DFT results

Crystal  Symmetry  Theory  Real part of the dielectric function at 633 nm  Imaginary dielectric function ε_2(633 nm)
Ca₃TiTa₃N₈  R3̄m  r2SCAN  8.1  0.64
CuInTiTe₃  P2₁/m  r2SCAN+rVV10  8.7  20
SrMgSn2  P4/mmm  r2SCAN  -13  12
La₆Rh₂In  C2/m  r2SCAN  -4.3  22
Mg4NiGa3  Pmm2  r2SCAN  -9.1  26
K₂AgSnBr₆  I4/m  r2SCAN+rVV10  2.0  3.0
Mo₄Ni₂C  Fd3̄m  r2SCAN  -1.2  33
YMgTl  P6̄2m  r2SCAN  0.39  28
PdPt₄Ag₄  I4/mmm  r2SCAN  -9.0  19
CaPdSn  Pnma  r2SCAN  -1.9  11
Sr₃Pd₂Sn₃  C2/m  r2SCAN  -5.0  12
SrPdZnGa₂  I4̄m2  r2SCAN  -7.6  15
NiAs-type titanium arsenide  P6₃/mmc  r2SCAN  6.0  17
ScTaPt₂  Amm2  r2SCAN  1.6  22
Mg₂HfTi  R3m  r2SCAN  -14  34
IrPt₂Al₃  P4/mmm  r2SCAN  -3.9  9.1